DFT results

Task: estimate the RPBE result for H diffusion along the coherent interface of Ir(111) with Ru(0001) (1:1 lattice match, 0° rotation, strains of 0.5% and 0.5% in Ru) (remark: the same calculation in r2SCAN missed its lab check; an idealized interface; the defect probably lies lower away from the interface).
Answer: energy of the H interstitial relative to the lowest-energy H configuration there 0.00 eV